Mg2ZnCdTe4 (space group Pm, #6)
functional: PET-OMat-S (machine-learned potential)
mixing energy relative to MgCdTe2 and MgZnTe2 in the R3m structure: 1.815 meV atom⁻¹